Simulation summary

r2SCAN+rVV10 predicts that the reaction Al* + F* + H(Me2amd)(g) → Al(Me2amd)* + HF(g) (Me2amd = N,N'-dimethylacetamidinate) at a top Al atom (originally bonded to 2 O and 2 F) on a-Al2O3 surface, F surface density 7.2 nm⁻² (1.11 nm² surface cell) (remark: not checked against measurements; one patch of a glass that a learned potential made; the surface is metastable, as it has a lower form) has a ligand-uptake reaction energy of -0.25 eV.
rev-vdW-DF2//r2SCAN+rVV10 gives the reaction Hf* + F* + Zn(C2H5)2(g) → Hf(C2H5)* + ZnF(C2H5)(g) at a top Hf atom (originally bonded to already come out onto the surface, 6.3 Å from its site, and has 6 F) on fluorinated m-HfO2(-111) with 18.3 F/nm² (restructured surface, 1.31 nm² supercell) (remark: not checked against measurements; the surface has many rebuilt forms, and lower ones may exist; the surface is metastable, as it has a lower form) a ligand-uptake reaction energy of 1.06 eV.
ωB97M-V//r2SCAN+rVV10 gives the reaction AlH2* + F* + H2(g) → AlH3* + HF(g) at a top Al atom (originally bonded to 5 F) on (11-20) surface of α-AlF3 (1.39 nm² surface cell) (remark: not checked against measurements; a state may be metastable) a ligand-uptake reaction energy of 2.25 eV.